Calculated properties

DFT (r2SCAN) gives the (213) surface of ZrGaAl2 (I4/mmm) a surface energy of 1.65 J/m2.